rhombohedral ordered Ga0.5Al0.5N(11-20) surface (R3m) (d_slab = 7.9 Å) was studied in HSE06@PBE, where its valence band maximum below the vacuum level equals 6.5 eV. Within LDA, a nanosheet of rhombohedral NiBr2 (R-3m) (3 monolayers) is found to have a net spin moment of 0.7 μB/atom. Within r2SCAN, trigonal AlNbHfC(10-10) surface (P-3m1) (d_slab = 5.5 Å) (remark: doubtful: it includes the strain energy of another functional's geometry) is found to have a surface energy σ of 2.5 J m⁻². A nanosheet of rhombohedral ordered InSe0.5S0.5 (R3m) (1-layer) was studied in PBE+D3(BJ), where its theoretical VBM–CBM gap equals 1.8 eV. Within PBEsol, tetragonal ordered Hf0.5Zr0.5O2 (I41/a) is found to have a theoretical VBM–CBM gap of 4.3 eV. Within PBEsol+D3, neutral Al on the P site (AlP) in tetragonal AlPS2Se2 (P-4) (periodic cell with 24 atoms) is found to have a theoretical widest gap in the density of states around EF of 1.643 eV and a theoretical E_LUMO − E_HOMO of 0.000 eV. A neutral vacant Hf site (VHf) in a sheet of HfS2 (periodic cell with 36 atoms) was studied in HSE06@PBE, where its theoretical widest gap in the density of states around EF equals 2.309 eV and its theoretical E_LUMO − E_HOMO equals 2.309 eV. orthorhombic GaPd2 (Pnma) was studied in PBE, where its theoretical VBM–CBM gap equals 0.0 eV. rhombohedral ordered AlP0.5As0.5(11-20) surface (R3m) (d_slab = 5.9 Å) was studied in PBE0@PBE, where its theoretical minimum vertical band gap equals 1.605 eV. Bi on the Ta site (BiTa) (next to 3 S and 3 Se) in trigonal WTaS2Se2 (P3m1) (site fraction 1/6) was studied in PET-OMat-S (machine-learned potential) (remark: doubtful: it includes the strain energy of another functional's geometry), where its substitutional energy equals 4.4 eV. Within rSCAN, Br substituting for S (site 1 of 3) in HfZrS3Se (P3m1) (1 in 12) (remark: doubtful: it includes the strain energy of another functional's geometry) is found to have a substitutional energy of 0.5 eV. A neutral vacant Mo site (VMo) in orthorhombic MoB4 (Immm) (periodic cell with 25 atoms) was studied in PBEsol, where its D(E) averaged from about 0.4 eV below to about 0.4 eV above EF equals 0.195 states/eV per atom. Within PBE+D3(BJ), a nanosheet of trigonal MoSSe (P-3m1) (2 monolayers) is found to have a valence band maximum below the vacuum level of 4.5 eV. A neutral La vacancy in KLaC4 (C2) (24-atom cell, from the pure elements) was studied in PBEsol, where its formation enthalpy equals 5.8 eV. Within PBEsol, neutral Ge on the Pt site (GePt) (next to 2 Ge, 6 Pt and 2 Si) in monoclinic ordered Pt2Ge0.25Si0.75 (C2/m) (periodic cell with 24 atoms) is found to have a D(E) averaged from about 0.4 eV below to about 0.4 eV above EF of 0.358 states/eV per atom. Within PBEsol, tetragonal ordered HfGe0.5Si0.5O4 (I-4) (remark: doubtful) is found to have a hole effective mass (harmonic mean over directions) of 1.421 m_0. Within r2SCAN, a neutral vacant H site (VH) in trigonal Na2H (P-3m1) (periodic cell with 27 atoms) is found to have a D(E) averaged from about 0.4 eV below to about 0.4 eV above EF of 0.186 states/eV per atom. A sheet of SbGaSe2Te (R3m) (1 layer) was studied in PBEsol+D3 (remark: doubtful: it includes the strain energy of another functional's geometry), where its cleaving energy equals 0.5 J m⁻². tetragonal Al2NiTa(100) surface (I-4m2) (d_slab = 3.8 Å) was studied in PW91, where its theoretical VBM–CBM gap equals 0.0 eV. Cl substituting for O (4-fold site) in Ba2SrSn3O9 (P-3m1) (1 in 18) was studied in BLYP (remark: doubtful: it includes the strain energy of another functional's geometry), where its substitutional energy equals 1.7 eV. Within PBE, a neutral native Sc interstitial (Sc_i) in ZnSc2S4 thiospinel (periodic cell with 28 atoms) is found to have a maximum atomic displacement in the host lattice of 0.370 angstrom. A neutral vacant Al site (VAl) in AlMoB MAB phase (Cmcm) (periodic cell with 30 atoms) was studied in r2SCAN, where its maximum atomic displacement in the host lattice equals 0.229 angstrom. The (0001) surface of Li3Bi (P63/mmc) (4.3 Å film) was studied in PBE, where its CBM depth below vacuum equals 2.1 eV. A neutral Al-on-As antisite (site 5 of 6) in Ga5AlAs6 (P3m1) (36-atom cell) was studied in LDA (remark: doubtful: the moment doesn't fit the electron count, so bands are partly filled on this k-mesh), where its total magnetization of the cell equals 0.875 Bohr magnetons and its largest local magnetic moment (spin contribution) equals 0.213 Bohr magnetons.